First-principles data

bare (111)-oriented aluminum surface, surface Al atom (bonded to H and 9 Al; 0.2 Å above the adsorbate-free surface's top heavy atom) beside the adsorbed product of the step NH2* → NH* + H* (earlier: NH2 is adsorbed alone), θ = 0.91 nm⁻²
functional: r²SCAN+rVV10
remark: the product may have lower forms
bond length Al-H: 1.62 Å
shortest bond length Al-Al: 2.78 Å
longest bond length Al-Al: 3.00 Å